First-principles data

V_O with added N near the a-Al2O3/a-InGaZnO4 interface, 0.7 Å deep in a-InGaZnO4, measured from interface 2 / TASK (remark: one site in one model; shallow levels aren't counted; includes a wider rearrangement of the stack) / stable charge state at the VBM of amorphous InGaZnO4: 3 e / stable charge state at the CBM of amorphous InGaZnO4: -1 e
an O vacancy in amorphous In-Ga-Zn oxide (In:Ga:Zn = 2:1:3), 162-atom sample no. 3, Fermi level at the conduction band minimum, against ½O2 / HISS (remark: a learned potential made the glass; not checked against measurements; a lower path may be missing) / ΔE_f(min) + ΔE_m(long-range) for charge state +2: 3.62 eV
O-precovered Ru(0001) (θ = 0.25 ML, hcp hollows, 2×2 structure), reaction Ru(dmbd)(CO)3 → Ru(dmbd)(CO)2* + CO* (Ru(dmbd)(CO)3 = tricarbonyl(2,3-dimethylbutadiene)ruthenium), 1.01 nm² surface unit cell / RPBE//r2SCAN+rVV10 (remark: not checked against measurements) / ΔE_r for forming the adsorbed products from the non-interacting reactants: -0.52 eV
(001) slab in vacuum with 10 cation layers cleaved from bulk α-PbO2-type TiO2 (space group Pbcn), indices based on a 4.5 × 5.5 × 4.9 Å unit cell, bare surfaces / PBEsol on r2SCAN+rVV10 geometries (remark: not checked against measurements; these methods wrongly put other TiO2 phases below rutile) / total energy minus that of the bulk rutile (P42/mnm) phase: 164.2 meV per cation / ΔE_bulk of the parent crystal vs. rutile (P42/mnm): -23.0 meV per cation
butanal adsorbed on Si(100)-(2×1), with one OH and one H on each dimer, and every OH on the same side of the row, coverage 0.85 per nm², reacted: its O on 1 Si, 1 of its C on 1 Si, inserted into a surface bond, and in the surface 1 Si-Si bond opened / r2SCAN+rVV10 (remark: not checked against measurements; other products may be lower) / reactive adsorption energy relative to the gas-phase molecule (negative = exothermic): -1.87 eV
gas-phase abstraction TiCpCl3 + H → TiCpCl2 + HCl / transition-state theory with Eckart tunneling on PBE0-D3(BJ)//ωB97X-D3(BJ) (remark: not checked against measurements) / decadic logarithm of the reaction rate constant in cm³ per molecule per second at 100 °C in the high-pressure limit: -12.7 / decadic logarithm of the reaction rate constant in cm³ per molecule per second at 200 °C in the high-pressure limit: -12.3 / decadic logarithm of the reaction rate constant in cm³ per molecule per second at 300 °C in the high-pressure limit: -12.1 / decadic logarithm of the reaction rate constant in cm³ per molecule per second at 400 °C in the high-pressure limit: -11.8
wurtzite ZnO (P6_3mc), antimony substitutional on zinc, charge +2, spin 1/2, about C3v symmetry, nucleus: O with 4 Zn at 1.97 to 2.05 Å, 3.11 Å from the atom with the most spin / HSE (remark: this charge is never the stable one) / integrated p spin density inside the atomic PAW sphere: 0.011 electrons
IrAl (Pm-3m), free-standing 1.95 nm thick (100) film, 13 atomic layers, both faces Al-terminated / RPBE on rescaled r2SCAN geometries (remark: the relaxation wasn't fully converged) / g(E_F), electronic density of states per atom at the Fermi level: 0.341 states/(eV atom)
isolated C⁰–Mo⁰ atom pair, lowest state found, E(AB) − E(A) − E(B) / scalar-relativistic CCSD(T) (remark: not checked against measurements) / interatomic potential energy U(r) at r = 0.9 Å: 59.52 eV / interatomic potential energy U(r) at r = 1 Å: 31.64 eV / interatomic potential energy U(r) at r = 1.1 Å: 15.68 eV / interatomic potential energy U(r) at r = 1.2 Å: 6.329 eV / interatomic potential energy U(r) at r = 1.3 Å: 0.857 eV / interatomic potential energy U(r) at r = 1.4 Å: -2.266 eV
MnP-type RhSi 61° (-7 -1 2)/(-5 3 2) asymmetric GB / GGA-PBEsol (remark: not checked against measurements; a lower structure may exist) / grain boundary energy (γ_gb): 1.22 J m-2
an isolated pair of neutral Ru and Ir atoms, lowest electronic state found, spin-unrestricted / scalar-relativistic r2SCAN (remark: spin-contaminated, so the true ground state's may differ) / N_α − N_β at R = 1.8 Å: 1
low-cristobalite SiO2(101) carrying 4.9 single (Q³) SiOH groups per 100 Å², reaction O-H* + TiF4 → O-TiF3* + HF (first ligand exchange), 1.63 nm² surface cell / transition-state theory on rev-vdW-DF2//r2SCAN+rVV10 (remark: r2SCAN+rVV10 missed its lab check on barriers; the products lie above the transition state) / lg(k/s⁻¹) for passage over the barrier from the adsorbed state at 300 °C: 6.4 / lg(k/s⁻¹) for passage over the barrier from the adsorbed state at 400 °C: 7.2